trigonal As3BiSi6 (P-3m1)
functional: r²SCAN+rVV10
net magnetic moment: 0.00 μB per atom

Mg2Sn (P-62m)
functional: PBE
net magnetic moment: 0.00 μB per atom

triclinic O6ScV3 (P1)
functional: r²SCAN+U
net magnetic moment: 0.00 μB per atom

cubic AlCl5Cs3I (F-43m)
functional: PBE
net magnetic moment: 0.00 μB per atom

CdReF6 (P4/m)
functional: r²SCAN
net magnetic moment: 0.00 μB per atom

monoclinic LiN3 (C2/m)
functional: r²SCAN+rVV10
net magnetic moment: 0.00 μB per atom

trigonal B2NaO6Rb2Sc (P-3m1)
functional: r²SCAN
net magnetic moment: 0.00 μB per atom

cubic K4Mn3O8 (Pn-3m)
functional: r²SCAN+U
remark: the magnetic order is undecided
net magnetic moment: 0.20 μB per atom